Within PBEsol, Rb2YScSeS3 (space group Pm) (remark: doubtful) is found to have a mean electron mass of 0.60 electron masses. RhCu2Ga (space group P4/mmm) was studied in MACE-MPA-0 (machine-learned potential) (remark: without LO-TO splitting), where its top optical phonon equals 214 cm⁻¹. Ru3AgCu2 (space group P4/mmm) was studied in r2SCAN+SOC, where its volume equals 14 Å³ per atom. CaLuCo2Ge2 (space group C2/m) was studied in r2SCAN, where its density of states within about 0.4 eV of the Fermi level equals 0.758 states/eV per atom and its highest zone-centre vibration of the computed cell equals 244.1 cm⁻¹. Ga3AlPSb3 (space group Cm) (+2% equibiaxial strain in (010), other strain components zero) was studied in PBEsol, where its energy relative to the unstrained cell equals 8.807 meV/atom and its mean in-plane stress, positive in tension equals 2.565 GPa. Within PBEsol, Al2InGaAsSb3 (space group Amm2) (on the lattice of Al2InGaPSb3) (remark: without LO-TO splitting) is found to have a top optical phonon of 333 cm⁻¹. ScGaN2 (space group C2/m) was studied in PET-OMat-S (machine-learned potential), where its energy of formation equals -1.0 eV per atom. Within r2SCAN, SiSe2 (silicon diselenide) (space group I-42d) is found to have a lattice constant a of 5.887 Å, a lattice constant c of 9.148 Å, a density of 3.897 g/cm³, a mean distance to the nearest neighbour of 2.289 Å, a shortest distance from Se to its first shell of neighbours of 2.289 Å and a longest distance from Se to its first shell of neighbours of 2.289 Å. Experimentally, SiSe2 (phase not stated) has a density of 3.665 g/cm³.